formula & symmetry & system & functional & remark & result \\
\hline
MgCd2HgS4 & Pm & neutral Mg-on-Cd antisite (site 1 of 2), 32-atom cell & r²SCAN & - & mean outward shift of the defect site's first shell of neighbours -0.081 Å; largest shift of a host atom 0.087 Å \\
GeSi$_7$C$_7$Sn & R3m & As dopant on a C site ($\mathrm{As_{C}}$) (site 4 of 7), 3.57% As doping & PBEsol & - & density of states within about 0.4 eV of the Fermi level 0.125 states/eV per atom \\
C54 TiSi2 & Fddd & (110) surface, 4.1 Å film & optB88-vdW & doubtful: it includes the strain energy of another functional's geometry & surface energy 1.97 J/m2 \\
La2ZnIn & P4/mmm & neutral In-on-Zn antisite, 32-atom cell & vdW-DF & - & density of states within about 0.4 eV of the Fermi level 0.893 states/eV per atom \\
SrCaAg$_2$ & Pmma & neutral Ag-site vacancy ($\mathrm{V_{Ag}}$) (next to 2 Ag, 6 Ca and 1 Sr), periodic cell with 32 atoms & r2SCAN+D4+SOC & - & density of states within about 0.4 eV of the Fermi level 0.568 states/eV per atom \\
PtNi2 & Cmcm & (010) surface, 11.0 Å film & r2SCAN+rVV10 & - & work function 5.33 eV \\
TaW$_3$S$_3$Se$_5$ & P1 & - & r2SCAN+D3(BJ) & - & density of states within about 0.4 eV of the Fermi level 0.280 states/eV per atom \\
Co$_4$Al$_3$Ge & Pmmm & Rh dopant on a Co site ($\mathrm{Rh_{Co}}$) (next to 8 Al), 1 out of 16 & HSE06 & - & density of states within about 0.4 eV of the Fermi level 0.274 states/eV per atom; spin polarisation near the Fermi level 1.26 %; net spin moment of the cell 10.75 μB; largest spin moment on one atom 1.030 μB \\
VB$_2$ & P$\bar{3}$m1 & F dopant on a B site ($\mathrm{F_{B}}$), 1 out of 36 & LDA & - & density of states within about 0.4 eV of the Fermi level 0.427 states/eV per atom \\
ZrTaSi & - & (001) film, about 7 Å thick (on the ordered crystal's own axes), with Nb for the outermost Zr & mBEEF & - & density of states within about 0.2 eV of the Fermi level 0.441 states/eV per atom \\
Hf$_6$FeSe$_2$ & P31m & Cl dopant on a Se site ($\mathrm{Cl_{Se}}$), 1 out of 6 & r²SCAN & - & lattice constant a 7.480 Å; lattice constant c 3.448 Å; mean distance from the doped site to its 9 nearest neighbours 2.883 Å; change in volume per atom -0.202 % \\
ZrNbMn2 & P4/mmm & (110) surface, 8.7 Å film & LDA & - & density of states within about 0.2 eV of the Fermi level 1.056 states/eV per atom; spin polarisation near the Fermi level -36.73 %; largest spin moment on one atom 1.716 μB \\
(11$\bar{2}$0) Mo$_3$RuCo$_2$Si$_3$ surface & P3m1 & 3.9 Å thick film & HSEsol & - & density of states within about 0.2 eV of the Fermi level 0.492 states/eV per atom \\
Mn$_5$FeGe$_3$ & P6$_3$/mcm & neutral Ge-site vacancy ($\mathrm{V_{Ge}}$), 36-atom host supercell, chemical potentials taken from the elemental phases & LDA & doubtful: it includes the strain energy of another functional's geometry & defect formation energy 2.00 eV \\
Sr2Cu4ZnSi3 & C222 & Ge substituting for Si (4-fold site), 1 in 9 & BLYP & - & density of states within about 0.4 eV of the Fermi level 0.404 states/eV per atom \\
BeHgS2 & R3m & - & MACE-MPA-0 (machine-learned potential) & - & elastic constant C44 23.44 GPa; Poisson's ratio (Hill average) 0.326; longitudinal speed of sound in a polycrystal 4.091 km/s; transverse speed of sound in a polycrystal 2.079 km/s; elastic Debye temperature 254.7 K \\